Calculated properties

formula	symmetry	system	method	mean NN distance [Å]	extent of the slab's atomic coordinates along the surface normal [Å]	minimum nearest-neighbour distance [Å]
L12 TiPd3	Pm-3m	(311) surface, 5.8 Å film	r2SCAN	2.570	4.607	2.422